Calculated properties

Formula  Space group  Case  Functional  Remark  e²qQ/h for ²⁵Mg [MHz]  Spin-up minus spin-down electron count in the atom's Voronoi cell [electrons]
MgO  Fm-3m, No. 225  pair made of a substitutional Ga impurity at the Mg site and a substitutional Li impurity at the Mg site (Ga_Mg–Li_Mg), charge -1, spin 1/2, about C2v symmetry, nucleus: Mg with 6 O at 2.07 to 2.14 Å, 4.09 Å from the atom with the most spin, mean of 2 alike  DD-PBE0 on HSE06 geometries  this charge is never the stable one  -0.94  0.008